Simulation summary

When Li₁₅Gd₂Cu₃ [P4/mmm] is calculated with r2SCAN+rVV10, the E_f is -0.01 eV/atom.

We ran r2SCAN on LiPtGa₂ [Fm-3m] and found that its E_f is -0.65 eV/atom.